DFT results

| compound | symmetry | theory | density of states within about 0.4 eV of the Fermi level [states/eV per atom] | largest spin moment on one atom [μB] |
|---|---|---|---|---|
| TaFe2 | P63/mmc | LDA | 1.548 | 0.000 |